{"formula": "HfPb3Li2S6", "sg": "C2/m", "xc": "r2SCAN shifted to the HSE06 gap", "computed onset above band gap [eV]": 0.61, "onset of direct absorption at 10 per μm [eV]": 2.99, "direct absorption at 589 nm [per μm]": 0.00, "efficiency of an ideal solar cell 0.5 μm thick by direct absorption [%]": 9.4}